DFT results

Task: estimate the r2SCAN+rVV10 result for orthorhombic LiSn₂As₃O₁₂ [Cmm2, no. 35].
Answer: density 6.04 g/cm³, energy above competing phases 99 meV/atom and cohesive energy 4.44 eV/atom